DFT results

According to r2SCAN+rVV10, the ScTaO4(010) (P2/c)/Ca2Al2O5(010) (Ima2) interface has a work of separation of 2.04 J/m², a shortest distance across of 1.84 Å and an interface dipole of 0.568 eV.
At the r2SCAN+rVV10 level, the ErMg(110) (Pm-3m)/SiGe(110) (F-43m) interface (remark: this method failed a lab check: work of separation) shows a work of separation of 2.88 J/m².
At the r2SCAN+rVV10 level, the Sb2Te3(0001) (R-3m)/LuTaO4(010) (P2/c) interface shows a work of separation of 0.316 J/m², a shortest distance across of 3.28 Å and an interface dipole of -0.195 eV.
According to r2SCAN+rVV10, F-43m BeSe(110) on Pm-3m SrTiO3(100) has a work of separation of 0.526 J/m², a shortest distance across of 1.51 Å and an interface dipole of 0.593 eV.